Calculated properties

[GGA-PBEsol] Zr4Ir4FeCoNi2Al4 in I-42m: energy of mixing from Zr2Ir2CoNiAl2 and Zr2Ir2FeNiAl2 in the P-4m2 structure = -0.684 meV/atom